First-principles data

| Crystal | Space group | Case | Theory | Remark | Result |
|---|---|---|---|---|---|
| HfSbSe4 | C2/m | - | r2SCAN-L | - | calculated bandgap 0.00 eV |
| Y$_{2}$GaTe | R-3m | (11-20) facet, 10.1 Å thick | rev-vdW-DF2 | doubtful: it includes the strain energy of another functional's geometry | surface energy σ 1.17 J/m^2 |